When the reaction Hf(NEtMe)4 → Hf(NEtMe)3* + NEtMe* (dissociative adsorption) on Si(100)-p(2×2) with tilted dimers and no adsorbates (lateral cell area of 1.18 nm²) is calculated with rev-vdW-DF2//r²SCAN+rVV10 (remark: not checked against measurements), the adsorption energy of the reactant before it reacts (negative values mean binding) is -3.75 eV and the reaction energy relative to the separated reactants, product at the best site found is -3.73 eV.